DFT results

formula; space group; theory; result
PtAlSn; #216; PET-OMat-S (machine-learned potential); "GH 19.64 GPa; Young's modulus E in the Hill approximation 55.47 GPa; elastic constant C11 130.9 GPa; elastic constant C12 92.25 GPa; elastic constant C44 19.84 GPa; Poisson's ratio (Voigt–Reuss–Hill average) 0.412"
Sc2SiO5; #36; MACE-MPA-0 (machine-learned potential); "GH 66.93 GPa; Young's modulus E in the Hill approximation 168.8 GPa; Poisson's ratio (Voigt–Reuss–Hill average) 0.261; longitudinal sound speed in the polycrystalline material 7.725 km s⁻¹; S-wave velocity of the polycrystalline material 4.393 km s⁻¹; θD^el 637.7 K"
W2FeB2; #71; PET-OMAD-S (machine-learned potential); "GH 187.3 GPa; Young's modulus E in the Hill approximation 470.8 GPa; Poisson's ratio (Voigt–Reuss–Hill average) 0.257; longitudinal sound speed in the polycrystalline material 6.263 km s⁻¹; S-wave velocity of the polycrystalline material 3.581 km s⁻¹; θD^el 547.6 K"
NaInS2; #5; PET-MAD-S 1.6 (machine-learned potential); "GH 18.30 GPa; Young's modulus E in the Hill approximation 46.94 GPa; Poisson's ratio (Voigt–Reuss–Hill average) 0.282; longitudinal sound speed in the polycrystalline material 4.071 km s⁻¹; S-wave velocity of the polycrystalline material 2.241 km s⁻¹; θD^el 261.5 K"
Rb2Zn2AsSb; #187; GAM; "GH 14.83 GPa; Young's modulus E in the Hill approximation 36.38 GPa; elastic constant C11 58.71 GPa; elastic constant C12 18.94 GPa; elastic constant C13 5.97 GPa; elastic constant C33 33.04 GPa"
Ta3Ir; #223; PET-OMAD-S (machine-learned potential); "GH 116.2 GPa; Young's modulus E in the Hill approximation 299.6 GPa; elastic constant C11 451.0 GPa; elastic constant C12 129.7 GPa; elastic constant C44 93.37 GPa; Poisson's ratio (Voigt–Reuss–Hill average) 0.289"
Zn2SeCl2; #164; rVV10; "GH 16.15 GPa; Young's modulus E in the Hill approximation 42.07 GPa; elastic constant C11 87.35 GPa; elastic constant C12 35.82 GPa; elastic constant C13 15.17 GPa"
Ga2AlP2As; #119; WC; "GH 46.18 GPa; Young's modulus E in the Hill approximation 115.6 GPa; elastic constant C11 148.1 GPa; elastic constant C12 28.99 GPa; elastic constant C13 55.77 GPa"
GaBP2; P-4m2; PBEsol; "GH 83.84 GPa; Young's modulus E in the Hill approximation 203.3 GPa; elastic constant C11 235.2 GPa; elastic constant C12 35.59 GPa; elastic constant C13 73.30 GPa"
LiMgTeI; P3m1; PBEsol; "GH 9.25 GPa; Young's modulus E in the Hill approximation 24.72 GPa; elastic constant C11 39.29 GPa; elastic constant C12 19.00 GPa; elastic constant C13 14.65 GPa"
Cu2AgAl3O6; #12; PBEsol; "GH 76.71 GPa; Young's modulus E in the Hill approximation 201.1 GPa; Γ-point frequency of the computational cell's topmost phonon branch 737.5 1/cm; mixing energy relative to CuAlO2 and AgAlO2 in the R-3m structure 12.71 meV per atom; Poisson's ratio (Voigt–Reuss–Hill average) 0.311; longitudinal sound speed in the polycrystalline material 7.095 km s⁻¹"
La6N4SeS; #12; MACE-MPA-0 (machine-learned potential); "GH 46.01 GPa; Young's modulus E in the Hill approximation 118.7 GPa; Γ-point frequency of the computational cell's topmost phonon branch 316.9 1/cm; mixing energy relative to La3N2S and La3N2Se in the P-3m1 structure 2.834 meV per atom; Poisson's ratio (Voigt–Reuss–Hill average) 0.289; longitudinal sound speed in the polycrystalline material 4.876 km s⁻¹"
InGaAlBAs2N2; #1; PBEsol; "GH 39.63 GPa; Young's modulus E in the Hill approximation 101.5 GPa; Γ-point frequency of the computational cell's topmost phonon branch 1162 1/cm; Poisson's ratio (Voigt–Reuss–Hill average) 0.281; longitudinal sound speed in the polycrystalline material 4.887 km s⁻¹; S-wave velocity of the polycrystalline material 2.699 km s⁻¹"
Ra2SrS3; #71; PBEsol; "GH 25.35 GPa; Young's modulus E in the Hill approximation 64.00 GPa; Poisson's ratio (Voigt–Reuss–Hill average) 0.262; longitudinal sound speed in the polycrystalline material 3.784 km s⁻¹; S-wave velocity of the polycrystalline material 2.148 km s⁻¹"
Lu3ScS3O4; Amm2; MACE-MPA-0+D3(BJ) (machine-learned potential); "GH 47.33 GPa; Young's modulus E in the Hill approximation 123.5 GPa; Γ-point frequency of the computational cell's topmost phonon branch 529.3 1/cm; mixing energy relative to Lu4S3O4 and Sc4S3O4 in the Amm2 structure -2.788 meV per atom; Poisson's ratio (Voigt–Reuss–Hill average) 0.305; longitudinal sound speed in the polycrystalline material 4.815 km s⁻¹"
LaPdAs; #216; PET-OMat-S (machine-learned potential); "GH 26.54 GPa; Young's modulus E in the Hill approximation 72.20 GPa; elastic constant C11 131.2 GPa; elastic constant C12 63.47 GPa; elastic constant C44 22.52 GPa; Poisson's ratio (Voigt–Reuss–Hill average) 0.360"